Computed values

## dicobalt hexacarbonyl tert-butylacetylene adsorbed on bare In0.5Ga0.5As(110), 0.51 intact molecules per nm²
ωB97M-V//r2SCAN+rVV10 results
remark: the same calculation in r2SCAN+rVV10 missed its lab check; the alloy is an ordered stand-in
adsorption energy, negative when adsorption is favourable: -0.97 eV

## fluorinated β-Ga2O3(010), with 11.6 F per nm², ligand transfer F* + AlH(CH3)2 → H* + AlF(CH3)2, which hands H to a top Ga atom (originally bonded to 3 F and 2 O), 1.37 nm² cell
r2SCAN+rVV10 results
remark: not checked against measurements; the surface is metastable, as it has a lower form
E(most strongly bound state found) − E(separated reactants): -3.23 eV
ΔE_reaction, most strongly bound state found to noninteracting products: 2.18 eV